DFT results

Q: What does PET-OMAD-S (machine-learned potential) give for InGa5Sb6 (R3) (-1% biaxial strain in the (0001) plane)?
A: The energy relative to the unstrained cell is 1.929 meV/atom and the mean in-plane stress, positive in tension is -1.059 GPa.

Q: What does MACE-MPA-0 (machine-learned potential) give for SrHOI (P6$_{3}$mc, no. 186) (-2% biaxial strain in the (0001) plane)?
A: The energy relative to the unstrained cell is 4.270 meV/atom and the mean in-plane stress, positive in tension is -1.492 GPa.

Task: estimate the r2SCAN+D3(BJ)-ATM result for 2H-ScCuO2 (P63/mmc) (-1% uniaxial strain along [1-100]).
Answer: energy relative to the unstrained cell 0.748 meV/atom and uniaxial stress, positive in tension -1.900 GPa

Task: estimate the SevenNet-l3i5 (machine-learned potential) result for rhombohedral barium titanate (+0.75% uniaxial strain along [11-20]).
Answer: energy relative to the unstrained cell 0.119 meV/atom and uniaxial stress, positive in tension 0.281 GPa

Task: estimate the PET-OMAD-S (machine-learned potential) result for Pb$_{3}$CdS$_{2}$Se$_{2}$ (R3m, no. 160) (-3% uniaxial strain along [11-20]).
Answer: energy relative to the unstrained cell 3.371 meV/atom and uniaxial stress, positive in tension -1.446 GPa

Q: What does PET-OMat-S (machine-learned potential) give for hexagonal cadmium selenide (-1% biaxial strain in the (10-10) plane)?
A: The energy relative to the unstrained cell is 1.251 meV/atom and the mean in-plane stress, positive in tension is -0.677 GPa.

Task: estimate the PET-MAD-S 1.6 (machine-learned potential) result for Na$_{2}$LiTlI$_{4}$ (Cmmm, no. 65) (+0.5% biaxial strain in the (010) plane).
Answer: energy relative to the unstrained cell 0.200 meV/atom and mean in-plane stress, positive in tension 0.189 GPa

Q: What does HSE06 hybrid DFT give for ordered Sn$_{0.5}$Ge$_{0.4}$Si$_{0.1}$ (Imm2, no. 44) (+1.5% shear strain between [001] and [100])?
A: The energy relative to the unstrained cell is 0.898 meV/atom and the shear stress is 0.673 GPa.

Q: What does rVV10 give for HgB2C8N8 (P-3m1) (+3% biaxial strain in the (0001) plane)?
A: The energy relative to the unstrained cell is 3.720 meV/atom and the mean in-plane stress, positive in tension is 1.181 GPa.

Task: estimate the MS1 result for Sr$_{4}$Te$_{3}$ (R$\bar{3}$m, no. 166) (+2% uniaxial strain along [11-20]).
Answer: energy relative to the unstrained cell 1.713 meV/atom and uniaxial stress, positive in tension 0.707 GPa

Q: What does r2SCAN meta-GGA give for beryllium sulfide (BeS) (P4$_{2}$/mnm, no. 136) (+0.5% uniaxial strain along [001])?
A: The energy relative to the unstrained cell is 0.187 meV/atom and the uniaxial stress, positive in tension is 0.855 GPa.

Q: What does DFT-LDA give for GaAl$_{2}$P$_{3}$ (P3m1, no. 156) (+2% uniaxial strain along [0001])?
A: The energy relative to the unstrained cell is 3.800 meV/atom and the uniaxial stress, positive in tension is 3.057 GPa.